Simulation summary

m-ZrO2, Ga replacing Zr, charge +1, spin 1, about C1 symmetry, nucleus: O with 1 Ga at 1.89 Å and 2 Zr at 2.14 to 2.15 Å, 2.62 Å from the atom with the most spin / HSE06 hybrid DFT (remark: a lower, rearranged state exists) / p-orbital spin population in the atom's PAW sphere 0.066 electrons
α-Al2O3 (space group R-3c), Ir on Al's site, charge -1, spin 1/2, about C1 symmetry, nucleus: O with 3 Al at 1.78 to 1.93 Å and 1 Ir at 2.27 Å, 2.27 Å from the atom with the most spin / HSE06 hybrid DFT / p-orbital spin population in the atom's PAW sphere 0.093 electrons
beta-Ga2O3, defect pair of Ti replacing Ga and Li replacing Ga, charge +1, spin 1, on the Ga site with 4 O at a mean 1.84 Å and the Ga site with 6 O at a mean 2.00 Å, about C1 symmetry, nucleus: O with 2 Ga at 1.89 to 2.01 Å and 1 Li at 1.93 Å, with the most spin / HSE06 hybrid DFT / p-orbital spin population in the atom's PAW sphere 0.666 electrons
wurtzite AlN (space group P63mc), Ga on Al's site next to Mg on Al's site, charge 0, spin 1/2, about Cs symmetry, nucleus: N with 4 Al at 1.89 to 1.90 Å, 2.9 Å from the atom with the most spin, mean of 2 alike / HSE06 hybrid DFT / p-orbital spin population in the atom's PAW sphere 0.040 electrons
baddeleyite-type HfO2, defect pair of Sc replacing Hf and Mg replacing Hf, charge 0, spin 1/2, about C1 symmetry, nucleus: O with 3 Hf at 2.05 to 2.12 Å, 3.26 Å from the atom with the most spin / HSE06 hybrid DFT / p-orbital spin population in the atom's PAW sphere 0.046 electrons
quartz (SiO2) (space group P3_221), defect pair of S replacing O and As replacing Si, charge 0, spin 1/2, about C1 symmetry, nucleus: O with 2 Si at 1.62 Å, 2.94 Å from the atom with the most spin / HSE06 hybrid DFT / p-orbital spin population in the atom's PAW sphere 0.006 electrons
cubic Y2O3 (space group Ia-3), Co on Y's site, charge -2, spin 1, on the Y site with 6 O at a mean 2.28 Å, about C1 symmetry, nucleus: O with 3 Y at 2.16 to 2.23 Å, 2.86 Å from the atom with the most spin / HSE06 hybrid DFT / p-orbital spin population in the atom's PAW sphere 0.012 electrons
c-In2O3, defect pair of Si replacing In and Mg replacing In, charge +1, spin 1/2, on the In site with 6 O at a mean 2.18 Å and the In site with 6 O at a mean 2.19 Å, about C1 symmetry, nucleus: O with 1 Mg at 2.13 Å and 2 In at 2.13 to 2.24 Å, with the most spin / HSE06 hybrid DFT (remark: a lower, rearranged state exists) / p-orbital spin population in the atom's PAW sphere 0.696 electrons
tetragonal GeO2, defect pair of N replacing O and N replacing O, charge 0, spin 1, about C2h symmetry, nucleus: O with 3 Ge at 1.88 to 1.91 Å, 2.68 Å from the atom with the most spin, mean of 4 alike / HSE06 hybrid DFT / p-orbital spin population in the atom's PAW sphere 0.025 electrons